First-principles data

r²SCAN gives V_O with added F near the a-Al2O3/a-InGaZnO4 interface (at a depth of 2.5 Å in amorphous InGaZnO4 from interface 2) (remark: one site in one model; a nearby site is lower; a lower state of another sort isn't counted; a lower structure may be missing; not checked against measurements) a binding energy (positive if bound) relative to interstitial F 6.3 Å into the amorphous InGaZnO4, Fermi level at the VBM of amorphous InGaZnO4 of 1.69 eV.